DD-PBE0 on HSE06 geometries gives hafnium incorporated on the zirconium sublattice neighboring gallium incorporated on the zirconium sublattice in monoclinic ZrO2 (charge 0, spin 1/2, about C1 symmetry, nucleus: Zr with 7 O at 2.05 to 2.29 Å, 2.29 Å from the atom with the most spin) (remark: a lower, rearranged state exists; the isotropic part lacks core polarization) a ⁹¹Zr dipolar hyperfine term T (A∥ = a_iso + 2T) of 0.55 MHz.
DD-PBE0 on HSE06 geometries predicts that strontium incorporated on the hafnium sublattice in ordered Hf0.5Zr0.5O2 (space group Pc, no. 7) (polar orthorhombic phase, Hf and Zr in alternate (001) planes, charge -1, spin 1/2, about C1 symmetry, nucleus: Zr with 7 O at 2.01 to 2.35 Å, 2.1 Å from the atom with the most spin) (remark: this charge is never the stable one; the isotropic part lacks core polarization) has a ⁹¹Zr dipolar hyperfine term T (A∥ = a_iso + 2T) of 0.84 MHz.